DFT results

a-InGaZnO (In:Ga:Zn = 3:1:1), O atom (neighbours In at 2.08 Å (which has 4 O), In at 2.26 Å (4 O), In at 2.26 Å (6 O); 2.29 Å from the defect) at an O vacancy (charge 0; the missing O was bonded to 4 In; nearest metals In at 1.8 Å, In at 1.9 Å, In at 2.3 Å, In at 2.8 Å and Zn at 3.8 Å); DFT-r2SCAN (remark: not checked against measurements; a learned potential made the glass; the structure isn't a minimum in HSE06; includes a lasting rearrangement of the glass; with the core hole its sign may differ); initial-state O 1s binding-energy shift (relative to its element's mean in the defect-free film): -0.13 eV; initial-state O 1s binding-energy shift (relative to the same atom without the defect): 0.62 eV
amorphous Ga-Zn-O with Ga:Zn = 2:1, O atom (bonded to 2 Ga and 1 Zn; 3.19 Å from the defect) at interstitial H (charge -1; as H on metal; nearest metals Ga at 1.6 Å, Ga at 3.3 Å, Ga at 3.4 Å, Ga at 3.5 Å and Ga at 3.5 Å); DFT-r2SCAN (remark: not checked against measurements; a learned potential made the glass; usually not the lowest form at this charge; without the cell's charged background, about 0.2 eV higher per unit of positive charge; with the core hole its sign may differ); initial-state O 1s binding-energy shift (relative to its element's mean in the defect-free film): -0.25 eV; initial-state O 1s binding-energy shift (relative to the same atom without the defect): 0.08 eV
amorphous In-Zn oxide (In:Zn = 1:2), O atom (bonded to 2 In and 2 Zn; 3.02 Å from the defect) at an O vacancy (charge +2; the missing O was bonded to 3 In and 1 Zn; nearest metals In at 2.2 Å, Zn at 2.2 Å, In at 2.5 Å, In at 2.5 Å and Zn at 3.2 Å); DFT-r2SCAN (remark: not checked against measurements; a learned potential made the glass; includes a lasting rearrangement of the glass; without the cell's charged background, about 0.2 eV higher per unit of positive charge; with the core hole its sign may differ); initial-state O 1s binding-energy shift (relative to its element's mean in the defect-free film): -0.30 eV; initial-state O 1s binding-energy shift (relative to the same atom without the defect): 0.27 eV
amorphous Ga-Zn-O with Ga:Zn = 1:2, O atom (bonded to 4 Zn; 3.56 Å from the defect) at interstitial H (charge -1; as a hydroxyl; nearest metals Zn at 2.4 Å, Zn at 2.4 Å, Ga at 2.5 Å, Zn at 2.9 Å and Zn at 3.1 Å); DFT-r2SCAN (remark: not checked against measurements; a learned potential made the glass; metals trap two of the electrons, and in HSE06 such forms are almost never as stable as charge +1; includes a lasting rearrangement of the glass; without the cell's charged background, about 0.2 eV higher per unit of positive charge; with the core hole its sign may differ); initial-state O 1s binding-energy shift (relative to its element's mean in the defect-free film): -0.76 eV; initial-state O 1s binding-energy shift (relative to the same atom without the defect): -0.06 eV
a-InGaZnO (In:Ga:Zn = 2:1:3), O atom (bonded to 1 In, 1 Ga and 2 Zn; 3.94 Å from the defect) at interstitial H (charge +1; as a hydroxyl; nearest metals In at 2.4 Å, Zn at 2.4 Å, Zn at 2.5 Å, Zn at 2.6 Å and Zn at 2.7 Å); DFT-r2SCAN (remark: not checked against measurements; a learned potential made the glass; without the cell's charged background, about 0.2 eV higher per unit of positive charge; with the core hole its sign may differ); initial-state O 1s binding-energy shift (relative to its element's mean in the defect-free film): 0.54 eV; initial-state O 1s binding-energy shift (relative to the same atom without the defect): 0.47 eV
amorphous In-Ga-Zn oxide (In:Ga:Zn = 5:1:6), O atom (bonded to 2 In, 1 Ga and 1 Zn; 2.54 Å from the defect) at an O vacancy holding one H (charge +1; as H on metal; the missing O was bonded to 3 In and 1 Ga; nearest metals Ga at 1.7 Å, In at 2.4 Å, In at 2.4 Å, In at 2.8 Å and Zn at 3.5 Å); DFT-r2SCAN (remark: not checked against measurements; a learned potential made the glass; without the cell's charged background, about 0.2 eV higher per unit of positive charge; with the core hole its sign may differ); initial-state O 1s binding-energy shift (relative to its element's mean in the defect-free film): 0.12 eV; initial-state O 1s binding-energy shift (relative to the same atom without the defect): 0.15 eV
amorphous In-Ga oxide (In:Ga = 2:1), O atom (bonded to 2 In and 2 Ga; 2.69 Å from the defect) at an O vacancy holding one H (charge +1; as H on metal; the missing O was bonded to 1 In and 2 Ga; nearest metals In at 1.6 Å, Ga at 1.9 Å, Ga at 3.2 Å, In at 3.2 Å and Ga at 3.3 Å); DFT-r2SCAN (remark: not checked against measurements; a learned potential made the glass; includes a lasting rearrangement of the glass; without the cell's charged background, about 0.2 eV higher per unit of positive charge; with the core hole its sign may differ); initial-state O 1s binding-energy shift (relative to its element's mean in the defect-free film): -0.25 eV; initial-state O 1s binding-energy shift (relative to the same atom without the defect): -0.13 eV
amorphous Ga-Zn-O with Ga:Zn = 5:1, O atom (bonded to 2 Ga and 1 Zn; 2.28 Å from the defect) at an O vacancy with one H 2.0 Å away (charge -1; as H on metal; the missing O was bonded to 3 Ga; the metals nearest to the vacant site are Ga at 1.2 Å, Ga at 1.5 Å, Ga at 2.9 Å, Ga at 3.3 Å and Ga at 3.5 Å); DFT-r2SCAN (remark: not checked against measurements; a learned potential made the glass; metals trap two of the electrons; includes a lasting rearrangement of the glass; without the cell's charged background, about 0.2 eV higher per unit of positive charge; with the core hole its sign may differ); initial-state O 1s binding-energy shift (relative to its element's mean in the defect-free film): -0.15 eV; initial-state O 1s binding-energy shift (relative to the same atom without the defect): 0.15 eV
a-InGaZnO (In:Ga:Zn = 1:4:1), O atom (bonded to 1 In and 2 Ga; 2.59 Å from the defect) at interstitial H (charge -1; as a hydroxyl; nearest metals Ga at 2.2 Å, Ga at 2.7 Å, Ga at 2.7 Å, Ga at 2.8 Å and In at 3.0 Å); DFT-r2SCAN (remark: not checked against measurements; a learned potential made the glass; metals trap two of the electrons, and in HSE06 such forms are almost never as stable as charge +1; includes a lasting rearrangement of the glass; without the cell's charged background, about 0.2 eV higher per unit of positive charge; with the core hole its sign may differ); initial-state O 1s binding-energy shift (relative to its element's mean in the defect-free film): -0.34 eV; initial-state O 1s binding-energy shift (relative to the same atom without the defect): -0.18 eV
amorphous In-Ga-O with In:Ga = 1:5, O atom (bonded to 1 In and 2 Ga; 3.46 Å from the defect) at interstitial H (charge -1; as H on metal; nearest metals Ga at 1.6 Å, Ga at 2.9 Å, In at 3.4 Å, In at 3.4 Å and Ga at 3.5 Å); DFT-r2SCAN (remark: not checked against measurements; a learned potential made the glass; usually not the lowest form at this charge; without the cell's charged background, about 0.2 eV higher per unit of positive charge; with the core hole its sign may differ); initial-state O 1s binding-energy shift (relative to its element's mean in the defect-free film): -0.19 eV; initial-state O 1s binding-energy shift (relative to the same atom without the defect): 0.03 eV
amorphous In-Zn oxide (In:Zn = 5:1), O atom (bonded to 2 In and 1 Zn; 2.50 Å from the defect) at interstitial H (charge -1; as H on metal; nearest metals In at 1.8 Å, In at 1.9 Å, Zn at 2.2 Å, Zn at 3.5 Å and In at 3.5 Å); DFT-r2SCAN (remark: not checked against measurements; a learned potential made the glass; usually not the lowest form at this charge; without the cell's charged background, about 0.2 eV higher per unit of positive charge; with the core hole its sign may differ); initial-state O 1s binding-energy shift (relative to its element's mean in the defect-free film): -0.55 eV; initial-state O 1s binding-energy shift (relative to the same atom without the defect): 0.13 eV
amorphous Ga-Zn-O with Ga:Zn = 1:1, O atom (bonded to 3 Ga; 2.95 Å from the defect) at an O vacancy (charge +2; the missing O was bonded to 1 Ga and 2 Zn; nearest metals Zn at 2.5 Å, Zn at 2.5 Å, Ga at 2.8 Å, Ga at 3.1 Å and Ga at 3.4 Å); DFT-r2SCAN (remark: not checked against measurements; a learned potential made the glass; includes a lasting rearrangement of the glass; without the cell's charged background, about 0.2 eV higher per unit of positive charge; with the core hole its sign may differ); initial-state O 1s binding-energy shift (relative to its element's mean in the defect-free film): 0.49 eV; initial-state O 1s binding-energy shift (relative to the same atom without the defect): 0.28 eV
amorphous In-Ga-O with In:Ga = 3:1, O atom (bonded to 3 Ga; 3.98 Å from the defect) at an O vacancy (charge 0; the missing O was bonded to 2 In and 1 Ga; nearest metals In at 1.9 Å, In at 2.1 Å, Ga at 2.1 Å, In at 3.4 Å and In at 3.5 Å); DFT-r2SCAN (remark: not checked against measurements; a learned potential made the glass; it may ionize in a larger cell; with the core hole its sign may differ); initial-state O 1s binding-energy shift (relative to its element's mean in the defect-free film): 0.37 eV; initial-state O 1s binding-energy shift (relative to the same atom without the defect): 0.01 eV
amorphous In-Zn-O with In:Zn = 1:1, O atom (bonded to 3 In; 3.48 Å from the defect) at interstitial H (charge +1; as a hydroxyl; nearest metals In at 2.6 Å, In at 2.7 Å, In at 2.8 Å, Zn at 3.0 Å and In at 3.1 Å); DFT-r2SCAN (remark: not checked against measurements; a learned potential made the glass; without the cell's charged background, about 0.2 eV higher per unit of positive charge; with the core hole its sign may differ); initial-state O 1s binding-energy shift (relative to its element's mean in the defect-free film): -0.37 eV; initial-state O 1s binding-energy shift (relative to the same atom without the defect): 0.09 eV
amorphous In-Zn oxide (In:Zn = 1:5), O atom (bonded to 4 Zn; 3.78 Å from the defect) at an O vacancy holding one H (charge +1; as H on metal; the missing O was bonded to 2 In and 2 Zn; nearest metals Zn at 1.9 Å, In at 2.2 Å, In at 2.4 Å, Zn at 2.7 Å and Zn at 3.6 Å); DFT-r2SCAN (remark: not checked against measurements; a learned potential made the glass; without the cell's charged background, about 0.2 eV higher per unit of positive charge; with the core hole its sign may differ); initial-state O 1s binding-energy shift (relative to its element's mean in the defect-free film): 0.01 eV; initial-state O 1s binding-energy shift (relative to the same atom without the defect): 0.04 eV
a-InGaZnO (In:Ga:Zn = 1:3:6), O atom (neighbours Zn at 1.92 Å (which has 4 O), Zn at 1.92 Å (4 O), Zn at 1.96 Å (4 O), In at 2.15 Å (6 O); 2.64 Å from the defect) at an O vacancy (charge +2; the missing O was bonded to 1 Ga and 2 Zn; nearest metals Zn at 2.3 Å, Zn at 2.4 Å, Ga at 2.5 Å, Zn at 2.9 Å and Ga at 3.0 Å); DFT-r2SCAN (remark: not checked against measurements; a learned potential made the glass; without the cell's charged background, about 0.2 eV higher per unit of positive charge; with the core hole its sign may differ); initial-state O 1s binding-energy shift (relative to its element's mean in the defect-free film): 0.25 eV; initial-state O 1s binding-energy shift (relative to the same atom without the defect): 0.62 eV